Simulation summary

Formula & Symmetry & System & Method & Remark & Result \\
\hline
Pd₆Ca₂Sb₃ & P31m, #157 & - & r2SCAN & - & D(E) averaged from about 0.4 eV below to about 0.4 eV above EF 0.350 states/eV per atom \\
NbTaHf₂C₄ & R3̄m, #166 & neutral vacant tantalum site, 32-atom cell, from the pure elements & r2SCAN & - & E_f 6.8 eV \\
TaHfVO₆ & P4₂nm, #102 & (1 0 0) face, 7.1 Å film & HSE06 & - & avg. NN distance rNN 1.919 Å; film thickness measured between the outermost atomic centers 6.767 Å; shortest interatomic contact 1.824 Å \\
Cu3Au-type Ir₃Ti & - & - & HSE06 & - & D(E) averaged from about 0.2 eV below to about 0.2 eV above EF 0.477 states/eV per atom; Fermi-surface average of vF 5.779 10⁵ m/s \\
MgRb₂HF₃ & - & (100)-oriented film, about 10 Å thick ({100} on the underlying tetragonal axes), with Cs for the outermost Rb & HSEsol & - & CBM depth below vacuum 0.7 eV \\
Co3Ni2Cu2 & R3m & - & PET-OMat-S (machine-learned potential) & - & c44 64.20 GPa; Hill-averaged Poisson ratio 0.305 \\
wurtzite-stannite CdCu₂SiSe₄ & - & bismuth-on-cadmium substitution, 1 in 4 & r2SCAN & - & total spin moment ms of the cell 1 Bohr magnetons; maximum local spin moment 0.339 Bohr magnetons \\
TaW4Mo & P21/m & - & EAM (force field) & without LO-TO splitting & top zone-centre optical mode 244 1/cm \\